DFT results

SCAN predicts that Sc<sub>3</sub>In<sub>2</sub>Al<sub>3</sub>N<sub>8</sub> (scandium indium aluminum nitride) (No. 8) (under biaxial strain of +2.25% in the (010) plane, other dimensions fixed) has a calculated E<sub>g</sub>^dir of 2.321 eV. PBEsol0 gives TaNbO<sub>5</sub> (tantalum niobium oxide) (No. 8) a calculated E<sub>g</sub>^dir of 5.099 eV.